Simulation summary

Task: estimate the DD-PBE0 on HSE06 geometries result for the lithium–lithium complex (Li(Mg)–Li(Mg)) in Mg1 O1 [Fm-3m, no. 225] (charge -1, spin 1/2, about C2v symmetry, nucleus: Mg with 6 O at 2.06 to 2.14 Å, 4.78 Å from the atom with the most spin, mean of 2 alike) (remark: HSE06, which gave the structure, may spread the hole too far).
Answer: quadrupole coupling eQVzz/h of ²⁵Mg -1.73 MHz and net spin on the atom (in its Voronoi cell) 0.000 electrons